Compound & Symmetry & System & Functional & Remark & Result \\
\hline
MoN & P63/mmc & - & r2SCAN+SOC & - & density of states within about 0.4 eV of the Fermi level 0.400 states/eV per atom \\
C3 Ge8 Si5 & No. 8 & P_Si (site 1 of 5), sublattice concentration 1/15 & HSE & - & density of states within about 0.4 eV of the Fermi level 0.113 states/eV per atom \\
L12-ordered Au₃Cu & - & Na_Cu, sublattice concentration 1/8 & HSE & - & density of states within about 0.4 eV of the Fermi level 0.238 states/eV per atom \\
G-phase MnAl₁₂ & - & Sn_Al, sublattice concentration 1/24 & r²SCAN & - & density of states within about 0.4 eV of the Fermi level 0.284 states/eV per atom \\
Ga1 Mg14 Sn1 & No. 38 & - & GGA-PBEsol & - & density of states within about 0.4 eV of the Fermi level 0.387 states/eV per atom \\
Mg3 Ni5 O8 & No. 166 & Cr_Ni (site 1 of 3), sublattice concentration 1/10 & GGA-PBEsol & not the ground state; doubtful: the cells may be in different spin or electronic states, so their differences needn't come from the stated change & density of states within about 0.4 eV of the Fermi level 0.262 states/eV per atom; spin polarisation near the Fermi level -81.57 %; net spin moment of the cell 20 μB \\
Au1 Ca1 In1 & No. 62 & Pb_In, doped with 25% lead & LDA & - & density of states within about 0.4 eV of the Fermi level 0.452 states/eV per atom \\
In1 Pd5 Sc6 & No. 12 & neutral V_Sc (next to 1 In, 7 Pd and 6 Sc), supercell size: 24 atoms & r2SCAN+SOC & - & density of states within about 0.4 eV of the Fermi level 0.669 states/eV per atom \\
C4 Ta1 Ti3 & No. 65 & neutral V_C (next to 2 Ta and 4 Ti), supercell size: 32 atoms & r2SCAN+D3(BJ)-ATM+SOC & - & density of states within about 0.4 eV of the Fermi level 0.218 states/eV per atom \\
Ba3 Ca1 Ir2 O9 & No. 164 & neutral V_O (next to 1 Ir), supercell size: 30 atoms & BEEF-vdW & - & density of states within about 0.4 eV of the Fermi level 0.434 states/eV per atom; spin polarisation near the Fermi level -14.81 %; net spin moment of the cell 7.904 μB; largest spin moment on one atom 1.345 μB \\
Ca2Au2PSb & P3m1 & - & r²SCAN & doubtful & density of states within about 0.4 eV of the Fermi level 0.222 states/eV per atom \\
Sc6 Se8 Y1 & No. 139 & I_Se (6-fold site), sublattice concentration 1/16 & r²SCAN & - & density of states within about 0.4 eV of the Fermi level 0.398 states/eV per atom \\